Computed values

r²SCAN ΔSCF on r²SCAN+rVV10 geometries predicts that a surface F atom (bonded to Al, and to Hf of the adsorbate; 0.2 Å below the adsorbate-free surface's top heavy atom; one of 2 alike) beside intact adsorbed Hf(NMe2)4 on F/AlN(0001) at θ = 0.75 F per surface Al (coverage 1.00 per nm²) (remark: its lab check passed, but had no case like this; the slab has an unscreened polarization field; partly dissociated, with a bond stretched by over 18%; the slab's own field lowers the top's lines by roughly 0.55 eV against the substrate's; a bond of the surface opens) has a F 1s BE (vs. E_vac of the adsorbate-free surface, one-point calibration to experiment) of 692.29 eV.
rev-vdW-DF2 predicts that Ir(C2H4)2(acac)* on Ir(211) with 7.7 pre-adsorbed CO* per nm² (1.82 nm² cell, acac: acetylacetonate) has a net atoms-in-molecules (AIM) charge of the adsorbate of 0.53 e, a change in work function due to adsorption of -1.06 eV and a largest harmonic frequency of the adsorbed species of 3172 cm⁻¹.
transition-state theory on RPBE//r²SCAN+rVV10 predicts that the reaction O-Ru(C5H5)* + O3 → O-Ru(C5H5O3)* (oxidant's insertion; following O-H* + RuCp2 → O-Ru(C5H5)* + CpH; the grafted Ru is bonded to one O and one OH of the surface) on α-cristobalite SiO2(101) with 4.9 single silanols per nm² (1.63 nm² cell) (remark: not checked against measurements; a barrierless path may exist; a spin crossing wasn't calculated; its electronic state is in doubt; one determinant describes ozone poorly; the surface has already gained unpaired spins) has a log₁₀ of the first-order rate constant for reaction from the adsorbed state, in s⁻¹, at 100 °C of 1.9, a log₁₀ of the first-order rate constant for reaction from the adsorbed state, in s⁻¹, at 200 °C of 4.3, a log₁₀ of the first-order rate constant for reaction from the adsorbed state, in s⁻¹, at 300 °C of 5.8 and a log₁₀ of the first-order rate constant for reaction from the adsorbed state, in s⁻¹, at 400 °C of 6.9.
ωB97M-V/SMD//B3LYP-D4 predicts that aqueous-phase scission of the silicon–oxygen bond in SiF3-OSiH3 (a molecular model for SiO2) by the OH⁻ ion (6 further explicit waters, etchant at 1 mol/L, associative path) (remark: this method missed its lab check; no saddle was found, so a constrained structure stands in for it) has a relative Gibbs energy of TS1 (Si-O bond forming and H transfer, 25 °C, separated reactants taken as zero) of 29.2 kJ mol⁻¹.
optB86b-vdW on r²SCAN geometries gives an iron substitutional on boron in hexagonal ZrB2 [P6/mmm] (rich limits set by the pure elements or spontaneous vacancies, ignoring other compounds) (remark: not checked against measurements; may not be converged with the cell's size) a dissolution energy of Fe from bulk Fe (Zr-rich) of 2.37 eV and a dissolution energy of Fe from bulk Fe (B-rich) of 3.95 eV.
PBEsol ΔSCF on r²SCAN+rVV10 geometries predicts that a surface Cu atom (bonded to 9 Cu, and to C of the adsorbate; 0.1 Å above the adsorbate-free surface's top heavy atom; one of 3 alike) beside reacted CdMe2 (split into CH3Cd (on Cu) and CH3 (on Cu)) on pristine copper (111) substrate (coverage 1.14 per nm²) (remark: its lab check passed, but had no case like this; other products may be lower) has a binding energy of the Cu 2p3/2 photoemission line (zero at the Fermi level, calibrated using one measured line) of 932.65 eV and a binding energy offset of the copper 2p3/2 photoemission peak from the substrate's own peak of -0.16 eV.
r²SCAN+rVV10//rev-vdW-DF2 predicts that HCl* decomposition into Cl* + H* on nickel/silicon-terminated NiSi(111) with 6.9 Cl per nm² already adsorbed (1.16 nm² cell) (remark: the same calculation in rev-vdW-DF2 missed its lab check on clean surfaces' barriers) has an activation barrier relative to the adsorbed reactant of 0.65 eV, a TS energy vs. gas-phase reactant of 0.36 eV and a transition-state energy relative to that on the clean surface, both referenced to the gas phase of 0.63 eV.
r²SCAN with HSE06 band edges predicts that interstitial Mo in Si2CN4 [Aea2] (remark: a lower state may be missing; less sure for a partly filled d or f shell; a charge may not be stable; an unsure finite-size correction; the carriers may be the host's own; the host's gap may be too narrow) has a charge-state transition level (3-/4-) referenced to the VBM of 5.52 eV and a charge-state transition level (3-/4-) under the CBM of 0.26 eV.
r2SCAN meta-GGA gives an O atom (bonded to 3 In and 1 Zn; 3.95 Å from the defect) at an O vacancy (charge 0; the missing O was bonded to 3 In and 1 Zn; nearest metals In at 1.8 Å, Zn at 2.1 Å, In at 2.3 Å, In at 2.3 Å and Ga at 3.3 Å) in amorphous In-Ga-Zn-O (In:Ga:Zn = 2:1:1) (remark: such values missed their lab check; a learned potential made the glass) a C_Q (e²qQ/h) of ¹⁷O of -3.00 MHz and a ηQ of 0.76.
r2SCAN meta-GGA predicts that the 12 O atoms (those within 4 Å of the defect) at an O vacancy (charge 0; the missing O was bonded to 1 In, 1 Ga and 2 Zn; nearest metals Zn at 1.6 Å, Zn at 1.6 Å, In at 2.0 Å, Ga at 2.3 Å and Zn at 3.3 Å) in amorphous In-Ga-Zn oxide (In:Ga:Zn = 2:1:3) (remark: not checked against measurements; a learned potential made the glass) has a mean O 1s ΔBE (initial state, same atoms, defective minus defect-free) of 0.19 eV.
r²SCAN+rVV10 predicts that an adatom of K on free-standing monolayer 1T-SnSe2 (remark: depends on the cell's size; not checked against measurements) has a binding energy of the free neutral atom to the sheet (positive if bound) of 3.01 eV.
r²SCAN+rVV10 predicts that TiO2 (anatase, 16 f.u.) with Gd on 1 of the Ti sites and 1 H in interstitial positions (lowest arrangement found, stress-free, space group Pm) (remark: not checked against measurements) has an average distance from Ti to its bonded neighbors of 1.944 Å, a CN_eff(Ti) of 5.8, an average distance from Gd to its bonded neighbors of 2.205 Å, a CN_eff(Gd) of 5.9, an average distance from H to its bonded neighbors of 0.971 Å and a CN_eff(H) of 1.
r²SCAN+rVV10 gives an N atom (bonded to O, and to Ta of the surface) of intact adsorbed NO on clean, distorted cubic TaN(100) surface (coverage 0.65 per nm²) (remark: the thin slab distorts; the surface is metastable, as it has a lower form; a bond of the surface opens) a bond length d(N-O) of 1.36 Å, a N–Ta bond length to the surface of 1.83 Å and a height above the topmost non-hydrogen atom of the adsorbate-free surface of 1.4 Å.
PBEsol ΔSCF on r²SCAN+rVV10 geometries gives an N atom (in C8H24N4Ta; bonded to 2 C and Ta; one of 3 alike) of the adsorbed product of the step O-H* + Ta(NMe2)5 → O-Ta(NMe2)4* + HNMe2 on (-111) face of monoclinic-phase HfO2 hydroxylated to 2.3 terminal and 2.3 bridging OH nm⁻² with 2.3 coadsorbed H2O nm⁻² (coverage 0.76 per nm²) (remark: not checked against measurements; the product may have lower forms) a core-level N 1s binding-energy shift relative to N bonded to 2 C and Ta in gaseous Ta(NMe2)5, a mean over 5 such atoms of -0.27 eV.
r²SCAN on r²SCAN+rVV10 geometries predicts that a Cl atom (in Cl5Si2; bonded to Si; one of 5 alike) of reacted Si2Cl6 (split into Cl5Si2 (on As) and Cl (on Ga)) on bare In0.5Ga0.5As(110) surface (coverage 0.69 per nm²) (remark: the alloy is an ordered stand-in; other products may be lower) has a ground-state QTAIM charge of Cl of -0.73 e, a q_Bader(Cl) with the core hole (hole charge included) of 0.01 e, a screening electrons gained by the adsorbate with the core hole (Bader count, which overstates charge transfer) of 0.31 and an initial-state ΔBE(Cl 2p3/2) range across like atoms (max − min) of 0.54 eV.
HISS predicts that a threefold-coordinated Si atom bonded to one Ge, one O and one Si near the interface of SiO2 with Si0.5Ge0.5(001) pseudomorphically strained to Si (0.7 Å into the Si0.5Ge0.5 from interface 2, total charge -1, reaction: Si-H + H in a bond of the channel → bare Si + H2) (remark: one path at one site in one model; the bonds that change differ from those named; the same calculation in HSE06 missed its lab check) has an energy of the initial state relative to the neutral dangling bond alone, H2 in the gas and an electron at the conduction edge of Si0.5Ge0.5 of -0.39 eV and an energy of the transition state relative to the neutral dangling bond alone, H2 in the gas and an electron at the conduction edge of Si0.5Ge0.5 of 0.99 eV.